DFT results

At the v2-sregTM level, tetragonal Cs2OsCl2Br4 (space group I4/mmm, #139) shows a density of states within about 0.2 eV of the Fermi energy of 0.440 states/eV per atom, a spin polarisation in the vicinity of the Fermi level of -99.93 % and a largest local magnetic moment (spin contribution) of 1.511 Bohr magnetons.